Simulation summary

ordered BSi0.5Ge1.5P (C2, No. 5) | MS-PBEl | atomic volume: 16 Å³ per atom
NaPtAgGe2 (I-4m2) | PBEsol (remark: without LO-TO splitting) | top zone-centre optical mode: 236 cm-1